Simulation summary

Calculations on Mo(C$_6$H$_6$)(CO)$_3$ adsorbed on the Mo(110) surface precovered with 9.1 × 10^14 CO/cm² (lateral cell area: 1.75 nm²) with optB88-vdW//rev-vdW-DF2 (remark: the same calculation in rev-vdW-DF2 missed its lab check on clean surfaces) yield an E$_{ads}$ (negative if bound) of -4.67 eV.
With optB88-vdW//rev-vdW-DF2, we obtain for N$_2$H$_4$ adsorbed on the Ru(0001) surface precovered with 2.9 × 10^14 PF$_3$/cm² (lateral cell area: 1.02 nm²) (remark: the same calculation in rev-vdW-DF2 missed its lab check on clean surfaces) an E$_{ads}$ (negative if bound) of -2.02 eV and a weakening of adsorption relative to the clean surface (positive if weaker) of -0.34 eV.
Calculations on H$_2$O on MeCp-covered Rh(111) (MeCp coverage 1.9 nm⁻²) (lateral cell area: 1.57 nm²) with rev-vdW-DF2 (remark: this method missed its lab check on clean surfaces) yield an E$_{ads}$ (negative if bound) of -0.42 eV.
Calculations on RuCp2 adsorbed on Si(111), with one F on each top Si atom (coverage 0.87 per nm², intact) with HSE06-D3//r²SCAN+rVV10 (remark: not checked against measurements; the gap nearly closes, so it's sensitive to the cell and method; an idealized termination) yield an adsorption energy E$_{ads}$ (negative = exothermic) of -0.38 eV.
With r²SCAN+rVV10//rev-vdW-DF2, we obtain for SiF$_4$* on TiSi$_2$(131) (C54 phase, Si/Ti termination, cell with a < b < c) (remark: the same calculation in rev-vdW-DF2 missed its lab check) an E$_{ads}$ (negative if bound) of -0.64 eV and a formation energy E$_f$ with respect to gaseous HF, SiH$_4$ and H$_2$ of -6.18 eV.
Calculations on MoO2Br2 adsorbed on Si-terminated tetragonal MoSi2(112) precovered with 7.3 H per nm² (1.24 nm² cell) with r²SCAN+rVV10//rev-vdW-DF2 (remark: the same calculation in rev-vdW-DF2 missed its lab check on clean surfaces; the surface itself rearranges; the layer rearranges into a higher form than its reference, and a lower one may exist) yield an E$_{ads}$ (negative if bound) of -3.40 eV.
Calculations on CF$_4$ on OH/H-terminated Ge(100)-(2×1), one of each per dimer, with the OH groups all on one side of the dimer row (non-dissociative adsorption, θ = 0.78 nm⁻²) with r²SCAN+rVV10 (remark: not checked against measurements) yield an adsorption energy E$_{ads}$ (negative = exothermic) of -0.27 eV.
Calculations on SiH4 adsorbed on Si-terminated MnP-type RhSi(011) (axes b < a < c) precovered with 4.4 CH2CHCH2 per nm² (1.58 nm² cell) with r²SCAN+rVV10//rev-vdW-DF2 (remark: the same calculation in rev-vdW-DF2 missed its lab check on clean surfaces) yield an E$_{ads}$ (negative if bound) of -0.25 eV.